Simulation summary

1. NbAlInTe$_{5}$ in P1: r2SCAN+rVV10 (remark: the magnetic order is undecided) net spin moment 0.12 Bohr magnetons per atom
2. ScNb2Pd in Pmma: r2SCAN E$_{f}$ -0.45 eV atom⁻¹
3. Ga$_{2}$Ni$_{3}$Ge in C2/m: r2SCAN net spin moment 0.00 Bohr magnetons per atom
4. Co6Si2B in P-62m, (10-10) surface: r2SCAN E$_{surf}$ 2.16 J/m^2
5. AgRuCoScSr in Pm: r2SCAN (remark: the magnetic order is undecided) net spin moment 0.38 Bohr magnetons per atom
6. CoSi in P21/c, (104) surface, no spin: r2SCAN work function Φ 4.86 eV [expt.: CoSi (P213): work function = 4.87 eV (polycrystal)]
7. NiAs-type CoS in P6$_{3}$/mmc: r2SCAN+rVV10 maximum local magnetic moment 1.27 Bohr magnetons, magnetisation μ$_{0M}$ 0.00 T, spin polarization ratio at the Fermi energy (absolute value) 0.00 %, FM stabilisation energy against the most favourable competing order -34 meV per magnetic atom
8. Fe3O5 in C2/c: r2SCAN+U net spin moment 0.50 Bohr magnetons per atom
9. Hg$_{2}$AuRh$_{3}$Y$_{2}$ in Pmmm: a learned potential, quasi-harmonic to first order, on a structure that the potential relaxed and DFT didn't average linear thermal expansion coefficient at 300 K (machine-learning potential) 11.9 10⁻⁶/K, average linear CTE (300–1000 K, MLIP) 12.2 10⁻⁶/K, average Grüneisen parameter at 300 K from a machine-learning potential 2.18, (∂P/∂T)_V at 300 K from a machine-learned interatomic potential 4.86 MPa/K, lattice thermal expansion coefficient (1/a)(da/dT) at 300 K with an ML potential 13.5 10⁻⁶/K, linear thermal expansion coefficient along the b axis at 300 K from a machine-learned potential 13.9 10⁻⁶/K
10. ZnRhW$_{2}$ in P4/nmm: r2SCAN net spin moment 0.00 Bohr magnetons per atom
11. MoTi$_{2}$Te$_{4}$ in P2$_{1}$/m: r2SCAN (remark: the magnetic order is undecided) net spin moment 0.00 Bohr magnetons per atom
12. OsLaO$_{4}$ in Cmc2$_{1}$: HSE06 cell volume per atom 13.0 Å³ per atom
13. MoLuGe in P4/nmm: r2SCAN net spin moment 0.08 Bohr magnetons per atom
14. ZrTiMn4 in F-43m, double counting: fixed, bands: pbesol, kelvin: 600: PBEsol+DMFT at 600 K with a fixed double counting smaller of the magnetic-ion shares of the valence and conduction band edge states in DMFT, taken as 0 when no gap exists or a wide band sets it 0.00 %
15. RuCu$_{5}$O$_{4}$ in P$\bar{1}$: r2SCAN E$_{f}$ -0.62 eV atom⁻¹
16. MoAu$_{4}$Te$_{4}$ in P3: r2SCAN+rVV10 mass per unit volume 10.77 g cm⁻³, energy above the lowest-energy combination of other phases 94 meV per atom, E$_{coh}$ 3.52 eV atom⁻¹, D(E$_{F}$) 0.29 per eV per atom
17. MnTa$_{4}$C$_{5}$ in R$\bar{3}$m, double counting: fixed, bands: r2scan, kelvin: 600: r2SCAN+DMFT at 600 K with a fixed double counting, paramagnetic E$_{g}$ (DMFT, paramagnetic) 0.0 eV, local magnetic moment at long times in dynamical mean-field theory 1.38 Bohr magnetons, instantaneous local moment from dynamical mean-field theory 2.21 Bohr magnetons
18. Ti2V9O12 in C2: r2SCAN+U mass per unit volume 5.18 g cm⁻³, energy above the lowest-energy combination of other phases 46 meV per atom
19. V$_{3}$Al$_{2}$GaO$_{12}$ in I$\bar{4}$, (100) surface plane: r2SCAN (remark: perhaps lowered by a distortion) E$_{surf}$ 0.88 J/m^2
20. AgCaSrF$_{5}$ in P2$_{1}$2$_{1}$2$_{1}$: r2SCAN E$_{f}$ -3.43 eV atom⁻¹
21. Ga$_{2}$ZnS$_{4}$ in Fd$\bar{3}$m, (211) surface plane: PBEsol E$_{surf}$ 0.41 J/m^2
22. palmierite-type V$_{2}$Sr$_{3}$O$_{8}$: G0W0@r2SCAN calculated smallest vertical QP gap minus fundamental QP gap (G₀W₀ without e–h interaction) 0.18 eV
23. HfRhAg$_{3}$O$_{5}$ in Cmcm: r2SCAN mass per unit volume 8.71 g cm⁻³, energy above the lowest-energy combination of other phases 167 meV per atom, E$_{coh}$ 4.77 eV atom⁻¹, D(E$_{F}$) 0.24 per eV per atom
24. FeOCl in Pca2$_{1}$: r2SCAN+U+rVV10 maximum local magnetic moment 3.73 Bohr magnetons, magnetisation μ$_{0M}$ 0.00 T, FM stabilisation energy against the most favourable competing order -198.2 meV per magnetic atom